Calculated properties

Task: estimate the r2SCAN+U result for PbNiMo₂O₈ [P-3m1].
Answer: Mo-site Vzz 6.34 ×10²¹ V/m², asymmetry parameter η of the Mo EFG tensor 0.00, abs(CQ) for Mo 3.38 MHz and highest Mo NQR frequency 1.01 MHz

Task: estimate the DFT (r2SCAN) result for BaSrAg₂Zn₂ [P-3m1].
Answer: Ba-site Vzz -6.61 ×10²¹ V/m², asymmetry parameter η of the Ba EFG tensor 0.00, abs(CQ) for Ba 37.7 MHz, highest Ba NQR frequency 18.9 MHz, Sr-site Vzz -1.33 ×10²¹ V/m² and asymmetry parameter η of the Sr EFG tensor 0.00

Task: estimate the hybrid DFT (HSE06) result for NbRuCuSn [F-43m].
Answer: computed smallest direct gap 1.40 eV, computed band-gap energy (incl. SOC) 0.60 eV and computed SOC-corrected minimum direct gap 1.40 eV

Q: What does DFT (r2SCAN) give for Ba₆Zn₂Al [Immm]?
A: The occupation n_5p per Ba atom is 6.0, the barium 5p band centre (filled states only, Fermi level at zero) is -14.43 eV, the occupation n_3d per Zn atom is 10, the zinc 3d band centre (filled states only, Fermi level at zero) is -7.25 eV, the occupation n_3p per Al atom is 3.4 and the aluminum 3p band centre (filled states only, Fermi level at zero) is -0.74 eV.

Q: What does r2SCAN+rVV10 shifted to the HSE06 gap give for ordered SrSe₀.₅S₀.₅ [R-3m]?
A: The absorption threshold for vertical transitions at α = 1 μm⁻¹ is 3.74 eV, the computed excess of the optical onset over the energy gap is 0.58 eV, the absorption threshold for vertical transitions at α = 10 μm⁻¹ is 3.92 eV, the α at 589 nm (direct transitions only) is 0.00 per μm and the ideal solar cell efficiency for a 0.5 μm thick absorber with direct absorption only is 0.3 %.

Q: What does r2SCAN shifted to the HSE06 gap give for TiIrCuSn [F-43m]?
A: The n(0) is 4.67, the ε_inf is 21.8, the 589 nm refractive index is 5.94, the absorption threshold for vertical transitions at α = 1 μm⁻¹ is 1.49 eV, the computed excess of the optical onset over the energy gap is 0.66 eV and the absorption threshold for vertical transitions at α = 10 μm⁻¹ is 1.60 eV.

Q: What does r2SCAN+rVV10 give for C₁₇H₁₁MnN₅S₂ [C2/c]?
A: The Mn-site Vzz is 3.97 ×10²¹ V/m², the asymmetry parameter η of the Mn EFG tensor is 0.34, the abs(CQ) for Mn is 31.7 MHz, the highest Mn NQR frequency is 9.30 MHz, the S-site Vzz is 19.9 ×10²¹ V/m² and the asymmetry parameter η of the S EFG tensor is 0.04.

Q: What does DFT (r2SCAN) give for GdIrBN [P4/nmm]?
A: The magnetization M is 0.00 μB per atom.

Task: estimate the r2SCAN+rVV10 result for PbEu₂I₆ [R-3m].
Answer: occupation n_5p per I atom 5.3 and band center ε_5p − E_VBM of occupied I states -3.75 eV

Q: What does hybrid DFT (HSE06) give for ZnTi₄N₃ [P6₃/mmc]?
A: The computed band-gap energy is 0.00 eV.

Q: What does DFT (r2SCAN) give for TaNbRhCu [Pmmm]?
A: The occupation n_5d per Ta atom is 4.0, the tantalum 5d band centre (filled states only, Fermi level at zero) is -2.48 eV, the occupation n_4d per Nb atom is 4.4, the niobium 4d band centre (filled states only, Fermi level at zero) is -2.42 eV, the occupation n_4d per Rh atom is 8.2 and the rhodium 4d band centre (filled states only, Fermi level at zero) is -3.16 eV.

Task: estimate the r2SCAN+rVV10 result for La₈As₃SeS₄ [R-3m].
Answer: La 5d PDOS at EF (states/eV/La atom) 0.50, La 4f PDOS at EF (states/eV/La atom) 0.10, As 4s PDOS at EF (states/eV/As atom) 0.001, As 4p PDOS at EF (states/eV/As atom) 0.072, Se 4p PDOS at EF (states/eV/Se atom) 0.053 and S 3p PDOS at EF (states/eV/S atom) 0.041

Task: estimate the DFT (r2SCAN) result for Ca₂Ir₄AlGe₃ [P-4m2].
Answer: abs(CQ) for Al 3.03 MHz and highest Al NQR frequency 0.908 MHz

Task: estimate the r2SCAN+rVV10 result for La₄P₂SeBr [P2/m].
Answer: density of electronic states at εF 0.43 per eV per atom

Task: estimate the DFT (r2SCAN) result for YCu₂InO₄ [P-3m1].
Answer: shear modulus 36.0 GPa, tensile modulus 99.0 GPa, lateral contraction ratio ν 0.37, density ρ 5.64 g/cc, bulk modulus −V(∂P/∂V) 126 GPa and universal elastic anisotropy index 3.0

Task: estimate the DFT (r2SCAN) result for Mg4IrPd3 [P4/mmm].
Answer: ΔHf -0.64 eV/atom